We ran PBEsol on Ruddlesden–Popper Li2La2Ti3O10 (biaxially strained by +0.75% in the (110) plane) and found that its ε_⊥ (normal to the (110) plane) is -0.472 %.
We ran PBE on tetragonal ordered Ba0.5Sr0.5TiO3 in P4/mmm (biaxially strained by -2% in the (110) plane) and found that its ε_⊥ (normal to the (110) plane) is 1.200 %.
We ran r2SCAN on tetragonal PbTi2SnO6 in P4mm (biaxially strained by +0.75% in the (110) plane) and found that its ε_⊥ (normal to the (110) plane) is -0.567 %.
When tetragonal Mn2AuIn in P4/mmm (biaxially strained by +1% in the (110) plane) is calculated with PBE, the ε_⊥ (normal to the (110) plane) is -0.569 %.
We ran PBE on tetragonal RuCoPdSi6 in I4mm (biaxially strained by +1.2% in the (110) plane) and found that its ε_⊥ (normal to the (110) plane) is -1.644 %.
When TiNi15Al4 in P4/mmm (+1.5% biaxial strain in the (110) plane) is calculated with PBEsol, the ε_⊥ (normal to the (110) plane) is -0.997 %.
We ran r2SCAN on tetragonal PbVO3 in P4mm (biaxially strained by -0.8% in the (110) plane) and found that its ε_⊥ (normal to the (110) plane) is 0.302 %.
We ran r2SCAN on tetragonal B2NAs in P-4m2 (biaxially strained by +0.5% in the (110) plane) and found that its ε_⊥ (normal to the (110) plane) is -0.231 %.
We ran r2SCAN on tetragonal AgInS2 (biaxially strained by -2% in the (110) plane) and found that its ε_⊥ (normal to the (110) plane) is 2.198 %.
We ran PBE on tetragonal LaSbTe in P4/nmm (biaxially strained by -0.8% in the (110) plane) and found that its ε_⊥ (normal to the (110) plane) is 0.294 %.
When IrO2 in P42/mnm (+0.5% biaxial strain in the (110) plane) is calculated with PBE, the ε_⊥ (normal to the (110) plane) is -0.261 %.
We ran PBE on tetragonal ordered Cd0.25Mg0.25Zn0.5Se in P-42m (biaxially strained by +0.8% in the (110) plane) and found that its ε_⊥ (normal to the (110) plane) is -0.634 %.
We ran PBEsol on tetragonal CePd2Ga2 in P4/nmm (biaxially strained by -0.75% in the (110) plane) and found that its ε_⊥ (normal to the (110) plane) is 1.345 %.
When tetragonal KLaSn2O6 in P4/mmm (biaxially strained by +1.5% in the (110) plane) is calculated with LDA, the ε_⊥ (normal to the (110) plane) is -1.130 %.
When tetragonal K3Ta2NbO9 in P4/mmm (biaxially strained by -1% in the (110) plane) is calculated with PBEsol, the ε_⊥ (normal to the (110) plane) is 0.671 %.
When tetragonal Ga2AlNSb2 in I-4m2 (biaxially strained by -2% in the (110) plane) is calculated with PBE, the ε_⊥ (normal to the (110) plane) is 2.287 %.
When tetragonal InGa3Al2P6 in P-4m2 (biaxially strained by -1% in the (110) plane) is calculated with PBEsol, the ε_⊥ (normal to the (110) plane) is 0.973 %.
We ran PBE on tetragonal La2CoO4 in I4/mmm (biaxially strained by +1% in the (110) plane) and found that its ε_⊥ (normal to the (110) plane) is -1.025 %.
We ran PBEsol on tetragonal ordered HgBr0.5I0.5 in I4mm (biaxially strained by +3% in the (110) plane) and found that its ε_⊥ (normal to the (110) plane) is -1.472 %.
When FeNiB2 in I-4m2 (-4.5% biaxial strain in the (110) plane) is calculated with PBEsol, the ε_⊥ (normal to the (110) plane) is 3.946 %.
When tetragonal NbAs in I4_1md (biaxially strained by +2% in the (110) plane) is calculated with PBEsol, the ε_⊥ (normal to the (110) plane) is -0.789 %.
We ran PBEsol on Mn2GaAlGe2 in P4mm (-1.6% biaxial strain in the (110) plane) and found that its ε_⊥ (normal to the (110) plane) is 1.221 %.
We ran PBEsol on MoGaAs in I4mm (+1.6% biaxial strain in the (110) plane) and found that its ε_⊥ (normal to the (110) plane) is -0.589 %.
We ran PBE on tetragonal ordered Hf0.5Zr0.5SiO4 in I-4m2 (biaxially strained by -1% in the (110) plane) and found that its ε_⊥ (normal to the (110) plane) is 1.170 %.